Simulation summary

RPBE//r2SCAN+rVV10 gives the reaction IMe → C5H7N2* + H* (by C-H scission; IMe = 1,3-dimethylimidazol-2-ylidene) on clean tungsten (110) surface (1.13 nm² cell) (remark: not checked against measurements) a reaction energy with the products still adsorbed and the surface annealed, referenced to the separated reactants of -1.95 eV.
r2SCAN+rVV10//rev-vdW-DF2 gives Zn(C2H5)(acac) on Ir(111) (acac: acetylacetonate) (remark: the same calculation in rev-vdW-DF2 missed its lab check) an energy of adsorption (negative = exothermic) of -3.30 eV and an energy of formation from Zn(s), CH4(g), H2O(g) and H2(g) of 4.58 eV.
HSE06 on r2SCAN geometries gives an O atom (bonded to 4 In at 2.16 to 2.40 Å) in amorphous In-Ga-Zn-O (In:Ga:Zn = 2:1:1) (defect-free, quenched sample 4) (remark: such values missed their lab check; a learned potential made the glass) a NQCC C_Q for ¹⁷O of -2.53 MHz.
r2SCAN with HSE06 band edges predicts that P at the Zn position (PZn) in rhombohedral ZnInGaO4 (indium gallium zinc oxide) (#160) (remark: a further charge may be stable) has a most positive stable charge state of 3 e and a lowest value of q among the stable charge states of 2 e.